Simulation summary

## amorphous SiO2, one N2 molecule, at one cell's lowest site, centred 3.22 Å from the nearest atom of the undisturbed glass, closest contact N to O 3.15 Å, at rest
r2SCAN+rVV10 results
remark: a learned potential made the glass
total Bader charge of the molecule: 0.00 e
molecular bond length d: 1.112 Å
maximum host-atom displacement: 0.04 Å
strain energy of the glass network: 0.00 eV

## carbon-doped oxide (SiCOH) with two CH3 for every three Si (amorphous Si₂₇C₁₈O₄₅H₅₄ model), one N2 molecule, static structure, most stable location in one simulation box, center-to-nearest-atom distance in undisturbed glass: 2.72 Å, shortest contact: N···H 2.64 Å
r2SCAN+rVV10 results
remark: the glass is a bond-switching model
total Bader charge of the molecule: -0.02 e
molecular bond length d: 1.112 Å
maximum host-atom displacement: 0.28 Å
strain energy of the glass network: 0.02 eV

## organosilicate glass (SiCOH) with CH2 as a quarter of its bridges (modelled as Si32C16O48H32), one triplet O2 molecule, at one cell's bottleneck, in a ring of 8 Si, 2 C and 6 O atoms, centred 1.67 Å from the nearest atom of the undisturbed glass, closest contact O to H 2.32 Å, at the transition state
r2SCAN+rVV10 results
remark: the glass is a bond-switching model; the search can miss sites where the gas takes an electron or reacts
total Bader charge of the molecule: -0.04 e
spin moment on the molecule normalized to the free-molecule value: 0.99
molecular bond length d: 1.224 Å
maximum host-atom displacement: 1.27 Å
strain energy of the glass network: 0.35 eV

## phosphosilicate glass (PSG) with P:Si = 1:8 (Si₃₂P₄O₇₄ model), one Cl2 molecule, static structure, most stable location in one simulation box, center-to-nearest-atom distance in undisturbed glass: 3.07 Å, shortest contact: Cl···O 3.00 Å
r2SCAN+rVV10 results
remark: the glass is a bond-switching model
total Bader charge of the molecule: 0.00 e
molecular bond length d: 1.981 Å
maximum host-atom displacement: 0.08 Å
strain energy of the glass network: 0.03 eV

## hydrogenated amorphous silicon nitride (SiN:H) with 20% H (modelled as Si44N62H26), one NH3 molecule, at one cell's lowest site, centred 2.24 Å from the nearest atom of the undisturbed glass, closest contact N to Si 1.83 Å, at rest
r2SCAN+rVV10 results
remark: the glass is a bond-switching model; bonds of the glass change; for the intact gas, which may also react with the glass
total Bader charge of the molecule: -0.03 e
maximum intramolecular bond length d_max: 1.030 Å
maximum host-atom displacement: 0.86 Å
strain energy of the glass network: 1.63 eV

## amorphous hydrogenated silicon carbonitride (a-SiCN:H) containing 21 at.% hydrogen (Si₄₆N₃₂C₂₆H₂₈ model), one CO2 molecule, static structure, most stable location in one simulation box, center-to-nearest-atom distance in undisturbed glass: 2.44 Å, shortest contact: C···H 2.52 Å
r2SCAN+rVV10 results
remark: the glass is a bond-switching model; for the intact gas, which may also react with the glass
total Bader charge of the molecule: -0.05 e
maximum intramolecular bond length d_max: 1.171 Å
maximum host-atom displacement: 0.08 Å
strain energy of the glass network: 0.01 eV

## amorphous SiOCN with 11% H (modelled as Si40O40N18C10H14), one Cl2 molecule, at one cell's lowest site, centred 2.32 Å from the nearest atom of the undisturbed glass, closest contact Cl to H 2.40 Å, at rest
r2SCAN+rVV10 results
remark: the glass is a bond-switching model; for the intact gas, which may also react with the glass
total Bader charge of the molecule: -0.06 e
molecular bond length d: 2.005 Å
maximum host-atom displacement: 0.19 Å
strain energy of the glass network: 0.06 eV

## Nb₂O₅ (amorphous), one H2 molecule, static structure, most stable location in one simulation box, center-to-nearest-atom distance in undisturbed glass: 2.43 Å, shortest contact: H···O 2.16 Å
r2SCAN+rVV10 results
remark: a learned potential made the glass
total Bader charge of the molecule: 0.02 e
molecular bond length d: 0.754 Å
maximum host-atom displacement: 0.11 Å
strain energy of the glass network: 0.05 eV

## Si₄O₅N₂ (amorphous), one CO molecule, saddle point at the diffusion bottleneck in one simulation cell, ring of 7 Si + 3 N + 4 O, center 2.12 Å from the nearest unperturbed host atom, closest contact d(C–O) = 2.42 Å
r2SCAN+rVV10 results
remark: a learned potential made the glass; for the intact gas, which may also react with the glass
total Bader charge of the molecule: -0.11 e
molecular bond length d: 1.148 Å
maximum host-atom displacement: 0.58 Å
strain energy of the glass network: 0.83 eV

## Al₂SiO₅ (amorphous), one triplet O2 molecule, at one cell's bottleneck, in a ring of 4 Al, 2 Si and 6 O atoms, centred 1.46 Å from the nearest atom of the undisturbed glass, closest contact O to O 2.38 Å, at the transition state
r2SCAN+rVV10 results
remark: a learned potential made the glass; the search can miss sites where the gas takes an electron or reacts
total Bader charge of the molecule: -0.22 e
spin moment on the molecule normalized to the free-molecule value: 0.91
molecular bond length d: 1.243 Å
maximum host-atom displacement: 0.90 Å
strain energy of the glass network: 1.16 eV

## hydrogenated amorphous carbon (a-C:H) with 36% H (modelled as C96H54), one triplet O2 molecule, at one cell's bottleneck, in a ring of 26 C atoms, centred 1.43 Å from the nearest atom of the undisturbed glass, closest contact O to H 1.70 Å, at the transition state
r2SCAN+rVV10 results
remark: the glass is a bond-switching model; the search can miss sites where the gas takes an electron or reacts
total Bader charge of the molecule: -0.20 e
spin moment on the molecule normalized to the free-molecule value: 0.89
molecular bond length d: 1.243 Å
maximum host-atom displacement: 0.75 Å
strain energy of the glass network: 0.49 eV

## carbon-doped oxide (SiCOH) with one CH3 per Si (amorphous Si₂₂C₂₂O₃₃H₆₆ model), one HCl molecule, single-cell bottleneck, center-to-nearest-atom distance 1.96 Å in the pristine glass, closest approach 1.68 Å between H and O, evaluated at the transition state
r2SCAN+rVV10 results
remark: the glass is a bond-switching model; one of the path's saddles is unconfirmed, so the barrier may be too low; a lower path may be missing
total Bader charge of the molecule: -0.03 e
molecular bond length d: 1.318 Å
maximum host-atom displacement: 1.05 Å
strain energy of the glass network: 0.38 eV

## amorphous silicon oxycarbide with 9% C and no H (modelled as Si42C10O64), one CO2 molecule, at one cell's bottleneck, in a ring of 10 Si, 1 C and 9 O atoms, centred 2.43 Å from the nearest atom of the undisturbed glass, closest contact C to O 2.52 Å, at the transition state
r2SCAN+rVV10 results
remark: the glass is a bond-switching model; for the intact gas, which may also react with the glass
total Bader charge of the molecule: -0.03 e
maximum intramolecular bond length d_max: 1.169 Å
maximum host-atom displacement: 0.30 Å
strain energy of the glass network: 0.22 eV

## BPSG with an atomic ratio B:P:Si = 3:2:14 (modeled as Si₂₈B₆P₄O₇₅), one NO molecule, static structure, most stable location in one simulation box, center-to-nearest-atom distance in undisturbed glass: 2.76 Å, shortest contact: N···O 2.68 Å
r2SCAN+rVV10 results
remark: the glass is a bond-switching model; the search can miss sites where the gas takes an electron or reacts
total Bader charge of the molecule: -0.03 e
spin moment on the molecule normalized to the free-molecule value: 0.97
molecular bond length d: 1.167 Å
maximum host-atom displacement: 1.05 Å
strain energy of the glass network: 0.04 eV
deformation energy E_def remaining after guest removal: 0.04 eV